Computed values

Q: What does vdW-DF-cx give for the point defect Hf_Ti in hexagonal Ti3Rh2In3 (space group P-62m) (1 in 9) (remark: doubtful: it includes the strain energy of another functional's geometry)?
A: The substitutional energy is -0.06 eV.

Q: What does PET-MAD-S 1.6 (machine-learned potential) give for tetragonal Sr8Pd5Au (space group I-4)?
A: The ΔHf is -0.54 eV/atom.

Q: What does hybrid DFT (HSE06) give for rhombohedral Ba2CaAu (space group R3m)?
A: The density of states N(E) averaged over approximately EF ± 0.4 eV is 0.931 states/eV per atom.

Q: What does hybrid DFT (HSE06) give for a (10-11)-oriented slab of Mn3Sn2 (about 9 Å thick, with Pb for the outermost Sn) (remark: doubtful: the result may owe much to the strain of another method's geometry)?
A: The density of states N(E) averaged over approximately EF ± 0.2 eV is 0.402 states/eV per atom, the spin polarisation near the Fermi level is -27.36 % and the largest atomic spin magnetic moment is 3.638 Bohr magnetons.

Task: estimate the PBEsol+U+SOC result for a two-dimensional (2D) nanosheet of platinum disulfide.
Answer: electron affinity (EA) 4.55 eV

Q: What does hybrid DFT (HSE06) give for tetragonal Mo8Cr (space group I4/mmm) (remark: doubtful: it includes the strain energy of another functional's geometry)?
A: The ΔHf is 0.15 eV/atom.

Q: What does N12 give for the point defect As_Se (next to 2 Pb and 3 Sn) in monoclinic PbSnSSe (space group Cm) (1 in 6)?
A: The computed largest spacing between adjacent energy levels near the Fermi level is 0.488 eV and the computed energy gap between occupied and unoccupied states is 0.000 eV.

Q: What does DFT (r2SCAN) give for the point defect V_Re⁰ in a sheet of ZrReS4 (36-atom cell)?
A: The thickness excluding van der Waals radii is 3.382 Å, the avg. 1NN radial relaxation around the defect (+ outward, − inward) is 0.177 Å and the largest atomic shift in the host crystal is 0.332 Å.